Simulation summary

formula; symmetry; case; functional; remark; result
TiNbGe4(010); Amm2, orthorhombic; thickness t = 7.4 Å; DFT-r2SCAN; -; E_vac − EF 4.59 eV
Ni2AsBi; P-6m2; (11-20) surface, 7.6 Å film; PBE+rVV10L; -; D(E) averaged from about 0.2 eV below to about 0.2 eV above EF 0.632 states/eV per atom
zinc-blende gallium phosphide; -; neutral P vacancy defect, 32 atoms/cell; PBE+D3(BJ); doubtful; "total spin magnetic moment of the cell 0.313 Bohr magnetons; maximum atom-resolved spin moment 0.038 Bohr magnetons"
Ti3Nb2N5(001); Immm, orthorhombic; thickness t = 22.8 Å; LDA (VWN); doubtful: it includes the strain energy of another functional's geometry; γ_surf 3.04 J/m2
Al3InAsSb3; R3m, rhombohedral; -; DFT-PBE; -; calculated band gap 0.55 eV
pyrophanite (manganese titanate); R-3, rhombohedral; neutral Ti-on-Mn antisite defect, 40 atoms/cell; vdW-DF; -; "total spin magnetic moment of the cell 3 Bohr magnetons; maximum atom-resolved spin moment 4.302 Bohr magnetons"
Ruddlesden–Popper Li2SrNb2O7; Cmcm, orthorhombic; F substitutional on O (site 1 of 4), 1/14 substitution; DFT-r2SCAN; doubtful; "total spin magnetic moment of the cell 0.230 Bohr magnetons; maximum atom-resolved spin moment 0.101 Bohr magnetons"
Cs4HfZrI8Br4; C2/m, monoclinic; -; DFT-r2SCAN; doubtful; electron band mass 1.25 m_e
beta-bismuth monoiodide; -; Te substitutional on I (site 2 of 2), 1/12 substitution; PBE+D3(BJ); -; substitution energy E_sub 1.17 eV
Ge2SiC(11-20); P3m1, trigonal; thickness t = 7.1 Å; DFT (LDA); doubtful: the gap is so narrow that the bands may be crossed or inverted; calculated minimum direct band gap 0.134 eV
SnPtSe4; C2/m, monoclinic; -; PBE+D3(BJ); -; volume per atom 22.9 Å³/atom
L12 TiPt3(111); -; thickness t = 9.0 Å; optB88-vdW; doubtful: it includes the strain energy of another functional's geometry; γ_surf 2.00 J/m2